Calculated properties

[r2SCAN meta-GGA] MoIr3 in P63/mmc, -0.75% biaxial strain in the (0001) plane: lowest zone-centre optic mode frequency (negative when imaginary) = 104.6 1/cm